Computed values

formula	symmetry	theory	calculated band gap [eV]
Nb$_{2}$AlSb$_{3}$	#115	HSE06 hybrid DFT	0.00